First-principles data

## hafnon (hafnium silicate), complex formed by a Si-on-Hf antisite and a Si-on-Hf antisite ($\mathrm{Si_{Hf}}$–$\mathrm{Si_{Hf}}$), charge state +2, C1 symmetry
PBEsol at r²SCAN's lattice results
remark: further local modes may be missing
average Si–O distance over 2 neighbors for the second of the defect's two Si atoms: 1.609 Å
mean separation of one of the defect's two silicon atoms from 3 neighbouring oxygen atoms: 1.627 Å